Calculated properties

| formula | symmetry | system | measured | theory | result |
|---|---|---|---|---|---|
| orthorhombic As2Ir4K | Cmmm | - | - | r2SCAN | density 11.62 g/cm3; signed distance to the hull of all other phases (positive above) 97 meV/atom; E_coh per atom 5.30 eV per atom; N(EF) 0.74 per eV per atom |
| tetragonal mercurous bromide (HgBr) | I4/mmm | - | density 7.51 g/cm³ | r2SCAN+D4 | density 7.59 g/cm3; signed distance to the hull of all other phases (positive above) -65 meV/atom |
| monoclinic Ir2LuPa | Cm | - | - | r2SCAN | density 16.11 g/cm3; signed distance to the hull of all other phases (positive above) 11 meV/atom; E_coh per atom 7.24 eV per atom; N(EF) 0.83 per eV per atom |
| RhO(OH) | R3m | no spin | - | r2SCAN | density 6.08 g/cm3; E_coh per atom 4.34 eV per atom |
| trigonal Ba2FeO6Sb | P3m1 | - | - | r2SCAN | density 6.53 g/cm3; signed distance to the hull of all other phases (positive above) 18 meV/atom; E_coh per atom 5.17 eV per atom |
| Rb2KMoF6 | Fm-3m | - | density 3.92 g/cm³ (elpasolite, powder) | PBE | density 3.56 g/cm3; signed distance to the hull of all other phases (positive above) 0 meV/atom; E_coh per atom 4.19 eV per atom |
| monoclinic FeLaSb6Th2 | C2 | - | - | r2SCAN | density 8.10 g/cm3; signed distance to the hull of all other phases (positive above) 42 meV/atom; E_coh per atom 4.40 eV per atom; N(EF) 0.37 per eV per atom |
| tetragonal spinel cadmium manganite | - | - | - | r2SCAN+U | density 5.66 g/cm3; signed distance to the hull of all other phases (positive above) -22 meV/atom |
| triclinic potassium tetrafluoromanganate(III) (KMnF4) | P-1 | - | - | PBE | density 2.65 g/cm3; E_coh per atom 4.19 eV per atom |
| Sc2IrAg | Fm-3m | - | - | PBE | density 8.86 g/cm3; signed distance to the hull of all other phases (positive above) 1 meV/atom; E_coh per atom 5.19 eV per atom; N(EF) 0.59 per eV per atom |
| K4ZnP2 | R-3m | - | - | r2SCAN | density 1.97 g/cm3; signed distance to the hull of all other phases (positive above) -75 meV/atom; E_coh per atom 2.19 eV per atom |
| monoclinic Al2Mg3Ni2O8 | C2/m | - | - | r2SCAN+U | density 4.43 g/cm3; signed distance to the hull of all other phases (positive above) 64 meV/atom |